2-atom Ru cluster on the clean buckled-dimer Ge(100)-p(2×2) surface, minimum-energy geometry found, adsorbate–surface reaction allowed by rev-vdW-DF2 (remark: the same calculation in r2SCAN+rVV10 missed its lab check; an atom lies within the surface; it reacts with the surface, and a lower structure may well be missing) => E_form per atom (vs. bulk metal) 1.37 eV, average energy per atom needed to remove all atoms of the cluster from the surface to vacuum as free atoms 5.79 eV
cluster of 3 Pd atoms on a MoS₂ monolayer, best structure from the search, no reaction with the substrate by r2SCAN+rVV10 (remark: this method missed its lab check; this method wrongly makes the bulk metal magnetic) => E_form per atom (vs. bulk metal) 1.62 eV
Mo_2 on α-cristobalite SiO₂(101) with 4.9 F/nm², best structure from the search, no reaction with the substrate by rev-vdW-DF2 (remark: the same calculation in r2SCAN+rVV10 missed its lab check; a cluster changed between flat and heaped in this method) => E_form per atom (vs. bulk metal) 4.38 eV, average energy per atom needed to remove all atoms of the cluster from the surface to vacuum as free atoms 2.38 eV
Co_4 on Si(111):CH₃, one CH₃ per outermost Si atom, best structure from the search, no reaction with the substrate by r2SCAN+rVV10 (remark: this method missed its lab check; may include a change of the surface itself; an atom lies within the surface; rests on an intact structure that is metastable against reacting with the surface; the reference is hcp Co, though this method puts fcc lower) => E_form per atom (vs. bulk metal) 1.86 eV